{"compound": "GaAs", "space_group": "F-43m", "system": "ordered alloy with P on 1 of 4 As sites, neutral Ga4As3P cell of symmetry P-43m, in shear on (111) along [11-2], other stresses relaxed", "method": "RPBE", "Cauchy shear stress τ under 1.4% shear deformation [GPa]": 0.48, "Cauchy shear stress τ under 3.5% shear deformation [GPa]": 1.16, "Cauchy shear stress τ under 7% shear deformation [GPa]": 2.19, "Cauchy shear stress τ under 10.5% shear deformation [GPa]": 3.09, "Cauchy shear stress τ under 14% shear deformation [GPa]": 3.84, "Cauchy shear stress τ under 17.5% shear deformation [GPa]": 4.46}
{"compound": "alpha-quartz SiO2", "system": "B_Si-N_O associate, charge 0, spin 1, about C1 symmetry, nucleus: O with 1 B at 1.42 Å and 1 Si at 1.59 Å, 2.45 Å from the atom with the most spin", "method": "HSE06", "remark": "the ground state is unsure; HSE06, which gave the structure, may spread the hole too far", "isotropic ¹⁷O HFCC [MHz]": -0.79, "¹⁷O anisotropic hfi parameter (A∥ − a)/2 [MHz]": -3.04, "oxygen-17 quadrupole coupling constant (QCC) [MHz]": -6.39, "electric field gradient asymmetry parameter": 0.28, "spin-up minus spin-down electron count in the atom's Voronoi cell [electrons]": 0.033, "PAW-sphere s spin population of the atom [electrons]": 0.001}
{"compound": "Si-rich a-SiN:H with 13 at.% H (Si52N56H16 model)", "system": "reaction Si-H + HF → Si-F + H2 of one molecule with one Si-H bond, local environment of one 1.49 Å bond selected for low product-state energy: target Si linked to 1 H and 3 N, outgoing H to 1 Si", "method": "transition-state theory on r²SCAN+rVV10", "remark": "not checked against measurements; the glass is a bond-switching model; no tunnelling or back reaction", "log10 of the pre-exponential factor in s⁻¹ at 900 °C, including the zero-point contribution": 13.5}
{"compound": "nickel silicide (NiSi2)", "space_group": "Fm-3m", "system": "Ti_Ni center", "method": "PBEsol + defect scattering theory", "remark": "not checked against measurements; the real crystal may never be dilute in its defects", "Δρ0/c in the dilute limit [μΩ cm per at.%]": 30.0}